With r2SCAN, we obtain for the Al₃ZnGeN₅ (100) surface [P2₁] a surface energy of 2.16 J/m².

Calculations on the orthorhombic NbCaO₃ (121) surface with r2SCAN yield a surface energy of 1.43 J/m².

Calculations on the AlGa₂ScCa₄O₁₀ (010) surface [P2₁/c] with PBEsol (remark: may be polar) yield a surface energy of 1.72 J/m².

With r2SCAN, we obtain for the TaPbSbO₆ (0001) surface [P312] a surface energy of 0.35 J/m².